Calculated properties

ordered CdS<sub>0.5</sub>Te<sub>0.5</sub> [P-4m2, #115], +0.5% (110) biaxial strain by PET-OMat-S (machine-learned potential) -> total energy per atom referenced to zero strain 0.190 meV atom⁻¹, average in-plane stress (σ<sub>xx</sub> + σ<sub>yy</sub>)/2 (tensile > 0) 0.199 GPa
ordered ZrGe<sub>0.5</sub>Si<sub>0.5</sub>O<sub>4</sub> [I-4, #82], +3% (110) biaxial strain by PBEsol -> total energy per atom referenced to zero strain 19.88 meV atom⁻¹, average in-plane stress (σ<sub>xx</sub> + σ<sub>yy</sub>)/2 (tensile > 0) 10.18 GPa
Fe<sub>8</sub>Ni<sub>3</sub>Pt [P-3m1, #164], -0.75% [0001] uniaxial strain by MACE-MPA-0 (machine-learned potential) -> total energy per atom referenced to zero strain 0.460 meV atom⁻¹, tension-positive uniaxial stress -1.625 GPa
S<sub>3</sub>Se<sub>3</sub>Sn<sub>2</sub>Ti [P3m1, #156], -2.4% [1-100] uniaxial strain by PBE+D3(BJ) (remark: doubtful: the cells may differ in a second way, such as a distortion that only some of them made, so their differences needn't come from the stated change) -> total energy per atom referenced to zero strain 4.309 meV atom⁻¹
Al<sub>2</sub>LaLuO<sub>6</sub> [R32, #155], -1.2% (0001) biaxial strain by r2SCAN -> total energy per atom referenced to zero strain 5.111 meV atom⁻¹, average in-plane stress (σ<sub>xx</sub> + σ<sub>yy</sub>)/2 (tensile > 0) -6.241 GPa
ordered W<sub>0.5</sub>Mo<sub>0.5</sub>O<sub>3</sub> [P4mm, #99], under biaxial strain of +1.5% in the (001) plane, other dimensions fixed by PBE -> total energy per atom referenced to zero strain 8.674 meV atom⁻¹, average in-plane stress (σ<sub>xx</sub> + σ<sub>yy</sub>)/2 (tensile > 0) 6.662 GPa
ideal beta-cristobalite germanium(IV) oxide, under biaxial strain of +2% in the (110) plane, other dimensions fixed by rigid-ion Morse (force field) -> total energy per atom referenced to zero strain 13.02 meV atom⁻¹, average in-plane stress (σ<sub>xx</sub> + σ<sub>yy</sub>)/2 (tensile > 0) 4.836 GPa
ordered Sc<sub>0.5</sub>Al<sub>0.5</sub>N [P4/mmm, #123], -0.8% (100) biaxial strain by PBEsol -> total energy per atom referenced to zero strain 2.177 meV atom⁻¹, average in-plane stress (σ<sub>xx</sub> + σ<sub>yy</sub>)/2 (tensile > 0) -4.436 GPa